DFT results

Formula	System	Method	Remark	Mean bond length in cation plane 7 from the P+ surface [Å]	Mean bond length in cation plane 8 from the P+ surface [Å]
a free-standing (101) film of 8 cation layers cut from polar orthorhombic (Pca21) ZrO2	polar axis c, with 1 H2O taken up on each face and 1 × (H⁺ taken off on the positive face and H⁺ added on the negative face) per 37 Å² cell	r2SCAN+rVV10	not checked against measurements	2.153	2.105
a free-standing (101) film of 8 cation layers cut from polar orthorhombic (Pca21) Hf0.5Zr0.5O2	polar axis c, Hf and Zr in alternate planes, at +3% biaxial strain, bare	r2SCAN+rVV10	not checked against measurements; it may have no barrier to the lower form; only metastable	2.093	2.041
a free-standing (111) film of 8 cation layers cut from polar orthorhombic (Pca21) HfO2	polar axis c, with 4 × (O replaced by 2 F) on each face per 45 Å² cell	r2SCAN+rVV10	not checked against measurements	2.129	2.084